First-principles data

We ran rev-vdW-DF2 on Rh(CH3C(O)CHC(CH2)O)(acac)2 adsorbed on Rh(100) (acac: acetylacetonate) and found that its shortest rhodium-rhodium bond from adsorbate to surface is 2.49 Å, its d(C_ads–Rh_surf), shortest is 2.12 Å, its d(O_ads–Rh_surf), shortest is 2.01 Å, its longest intra-adsorbate C-C bond length is 1.52 Å, its longest Rh-O bond length in the adsorbate is 2.16 Å and its longest C-O bond length in the adsorbate is 1.37 Å.